Simulation summary

[r²SCAN] LaAuAl (Pnma, orthorhombic): mean imaginary part of the interband dielectric function from 800 to 2500 nm = 33
[r²SCAN] ScZr3Ru4 (Pmmm, orthorhombic): mean imaginary part of the interband dielectric function from 800 to 2500 nm = 19
[r²SCAN] SmPtP (P-6m2): mean imaginary part of the interband dielectric function from 800 to 2500 nm = 14
[r²SCAN] Pd4Pt4Ga (I4/mmm, tetragonal): mean imaginary part of the interband dielectric function from 800 to 2500 nm = 56
[r²SCAN] La2Ir3ZnP4 (P-4m2, tetragonal): mean imaginary part of the interband dielectric function from 800 to 2500 nm = 24
[r²SCAN] Pd12Cu3Sn (P4/mmm, tetragonal): mean imaginary part of the interband dielectric function from 800 to 2500 nm = 49
[r²SCAN] Cu5Ag3 (P4/mmm, tetragonal): mean imaginary part of the interband dielectric function from 800 to 2500 nm = 6.6
[r2SCAN+rVV10] Ba4SrLa3Te8 (R-3m, rhombohedral): mean imaginary part of the interband dielectric function from 800 to 2500 nm = 1.5
[r²SCAN] MgHfSn2 (R-3m, rhombohedral): mean imaginary part of the interband dielectric function from 800 to 2500 nm = 19
[r²SCAN] CaIrP (Pmc2_1, orthorhombic): mean imaginary part of the interband dielectric function from 800 to 2500 nm = 19
[r²SCAN] Y3Ni4Si4 (Immm): mean imaginary part of the interband dielectric function from 800 to 2500 nm = 22
[r²SCAN] koutekite (Cu5As2): mean imaginary part of the interband dielectric function from 800 to 2500 nm = 21